triclinic SrV2(P2O7)2 (#2) (at 600 kelvin) was studied in r²SCAN+U, where its a-axis lattice thermal conductivity equals 1.9 W m⁻¹ K⁻¹, its lattice contribution to the b-axis thermal conductivity equals 1.9 W m⁻¹ K⁻¹ and its κL along c equals 1.5 W m⁻¹ K⁻¹.
orthorhombic HfGeS3 (#62) (at 600 kelvin) was studied in r²SCAN+rVV10, where its lattice contribution to the b-axis thermal conductivity equals 4.2 W m⁻¹ K⁻¹.
MgTeO4 (Cmmm) (at 600 K) was studied in r2SCAN meta-GGA, where its a-axis lattice thermal conductivity equals 13 W m⁻¹ K⁻¹, its lattice contribution to the b-axis thermal conductivity equals 4.8 W m⁻¹ K⁻¹ and its κL along c equals 22 W m⁻¹ K⁻¹.
MnFe(PO4)2 (Pmn21) (at 600 K) was studied in r²SCAN+U, where its a-axis lattice thermal conductivity equals 2.8 W m⁻¹ K⁻¹, its lattice contribution to the b-axis thermal conductivity equals 2.4 W m⁻¹ K⁻¹ and its κL along c equals 2.4 W m⁻¹ K⁻¹.
Within r²SCAN+rVV10, MgAl2Se4 (I-42m) (at 600 K) is found to have a lattice thermal conductivity (kL) of 5.8 W m⁻¹ K⁻¹, a lattice contribution to thermal conductivity in the isotopically pure limit of 5.9 W m⁻¹ K⁻¹, a phonon thermal conductivity κph in grains of size 100 nm of 4.0 W m⁻¹ K⁻¹, a phonon thermal diffusivity of 3.6 mm²/s, a volumetric heat capacity at constant volume of 1.62 MJ/(m³ K) and an anharmonic phonon linewidth as a percentage of phonon frequency (weighted by heat capacity) of 1.8.
orthorhombic SrEr2O4 (#62) (at 300 kelvin) was studied in r2SCAN meta-GGA, where its a-axis lattice thermal conductivity equals 3.6 W m⁻¹ K⁻¹, its lattice contribution to the b-axis thermal conductivity equals 9.3 W m⁻¹ K⁻¹ and its κL along c equals 3.5 W m⁻¹ K⁻¹.
Within r²SCAN+rVV10, Sr2CaSe3 (Immm) (at 600 K) is found to have a lattice thermal conductivity (kL) of 4.3 W m⁻¹ K⁻¹, a lattice contribution to thermal conductivity in the isotopically pure limit of 4.3 W m⁻¹ K⁻¹, a phonon thermal conductivity κph in grains of size 100 nm of 3.1 W m⁻¹ K⁻¹, a phonon thermal diffusivity of 3.0 mm²/s, a volumetric heat capacity at constant volume of 1.42 MJ/(m³ K) and an anharmonic phonon linewidth as a percentage of phonon frequency (weighted by heat capacity) of 2.4.
orthorhombic La2ScSbO7 (#74) (at 600 kelvin) was studied in r2SCAN meta-GGA, where its a-axis lattice thermal conductivity equals 1.8 W m⁻¹ K⁻¹, its lattice contribution to the b-axis thermal conductivity equals 2.3 W m⁻¹ K⁻¹ and its κL along c equals 1.8 W m⁻¹ K⁻¹.
Within r2SCAN meta-GGA, monoclinic NdY3S6 (#11) (at 300 kelvin) is found to have a lattice thermal conductivity (kL) of 3.4 W m⁻¹ K⁻¹, a lattice contribution to thermal conductivity in the isotopically pure limit of 3.4 W m⁻¹ K⁻¹, a phonon thermal conductivity κph in grains of size 100 nm of 2.4 W m⁻¹ K⁻¹, a phonon thermal diffusivity of 2.1 mm²/s, a volumetric heat capacity at constant volume of 1.61 MJ/(m³ K) and an anharmonic phonon linewidth as a percentage of phonon frequency (weighted by heat capacity) of 1.6.
monoclinic AgAuP3 (#12) (at 300 kelvin) was studied in r2SCAN meta-GGA, where its a-axis lattice thermal conductivity equals 3.7 W m⁻¹ K⁻¹, its lattice contribution to the b-axis thermal conductivity equals 1.8 W m⁻¹ K⁻¹ and its κL along c equals 3.1 W m⁻¹ K⁻¹.
rhombohedral Ba3MnUS6 (#167) (at 300 kelvin) was studied in r²SCAN+rVV10, where its a-axis lattice thermal conductivity equals 1.8 W m⁻¹ K⁻¹, its lattice contribution to the b-axis thermal conductivity equals 1.8 W m⁻¹ K⁻¹ and its κL along c equals 2.5 W m⁻¹ K⁻¹.
Within r2SCAN meta-GGA, monoclinic GeSiON2 (#4) (at 300 kelvin) is found to have a lattice thermal conductivity (kL) of 46 W m⁻¹ K⁻¹, a lattice contribution to thermal conductivity in the isotopically pure limit of 48 W m⁻¹ K⁻¹, a phonon thermal conductivity κph in grains of size 100 nm of 16 W m⁻¹ K⁻¹, a phonon thermal diffusivity of 24 mm²/s, a volumetric heat capacity at constant volume of 1.96 MJ/(m³ K) and an anharmonic phonon linewidth as a percentage of phonon frequency (weighted by heat capacity) of 0.56.